Simulation summary

formula  space group  theory  result  lab value
RbKCa2P2  P4/nmm  r2SCAN+rVV10  mass per unit volume 2.34 g/cm^3; cohesive energy 3.18 eV per atom  -
Rh-Ir-Pt compound Rh2IrPt  R3m  DFT-r2SCAN  mass per unit volume 17.26 g/cm^3; decomposition energy ΔEd (compound minus competing phases) 33 meV per atom; cohesive energy 5.91 eV per atom; D(EF) 1.49 per eV per atom  -
NaGaH4 (sodium gallium hydride)  I-4  DFT-r2SCAN  mass per unit volume 1.94 g/cm^3; decomposition energy ΔEd (compound minus competing phases) 28 meV per atom; cohesive energy 2.35 eV per atom  -
MgBe2O3  Cc  DFT-r2SCAN  mass per unit volume 3.02 g/cm^3; decomposition energy ΔEd (compound minus competing phases) 137 meV per atom; cohesive energy 5.81 eV per atom  -
Hf-Mn-Pt compound HfMnPt2  Fm-3m  DFT-r2SCAN  mass per unit volume 15.43 g/cm^3; decomposition energy ΔEd (compound minus competing phases) 73 meV per atom; cohesive energy 6.16 eV per atom; D(EF) 0.51 per eV per atom  -
Rh2MnSi  Pmma  DFT-r2SCAN  mass per unit volume 8.97 g/cm^3; decomposition energy ΔEd (compound minus competing phases) 41 meV per atom; cohesive energy 5.40 eV per atom; D(EF) 0.21 per eV per atom  -
Ni2ZrAl  P63/mmc  DFT-r2SCAN  mass per unit volume 6.76 g/cm^3; decomposition energy ΔEd (compound minus competing phases) -18 meV per atom; cohesive energy 5.29 eV per atom; D(EF) 0.72 per eV per atom  -
GeVO4  Cc  r2SCAN+U  mass per unit volume 5.49 g/cm^3; decomposition energy ΔEd (compound minus competing phases) 41 meV per atom  -
KCaMnO4  Fdd2  r2SCAN+U  mass per unit volume 3.13 g/cm^3; decomposition energy ΔEd (compound minus competing phases) 38 meV per atom  -
Ra2LaBiO6  R-3  DFT-PBEsol  mass per unit volume 8.61 g/cm^3  -
elpasolite Rb2NaAlF6  -  DFT-r2SCAN  mass per unit volume 3.93 g/cm^3; decomposition energy ΔEd (compound minus competing phases) -46 meV per atom; cohesive energy 4.60 eV per atom  -
Fe-Ga-Al compound FeGaAl11  Cm  DFT-PBE  mass per unit volume 3.37 g/cm^3; decomposition energy ΔEd (compound minus competing phases) 21 meV per atom; cohesive energy 3.57 eV per atom; D(EF) 0.32 per eV per atom  -
L21 Co2NbSn  -  r2SCAN+rVV10  mass per unit volume 9.45 g/cm^3; decomposition energy ΔEd (compound minus competing phases) 83 meV per atom; cohesive energy 5.21 eV per atom; D(EF) 0.35 per eV per atom  density 9.43 g/cm³ (AlCu2Mn type, X-ray density)
U-Rh-Ga compound URhGa2  Cmcm  DFT-r2SCAN  mass per unit volume 11.01 g/cm^3; decomposition energy ΔEd (compound minus competing phases) 16 meV per atom; cohesive energy 4.75 eV per atom; D(EF) 0.66 per eV per atom  -
CuMgF4 (copper magnesium fluoride)  P21/c  DFT-r2SCAN  mass per unit volume 4.09 g/cm^3; decomposition energy ΔEd (compound minus competing phases) 10 meV per atom; cohesive energy 4.34 eV per atom  -
CuFe2O4 (copper iron oxide)  R3m  DFT-r2SCAN  mass per unit volume 5.45 g/cm^3; cohesive energy 4.86 eV per atom; D(EF) 0.40 per eV per atom  CuFe2O4 (phase not stated): density 5.42 g/cm³ (X-ray density)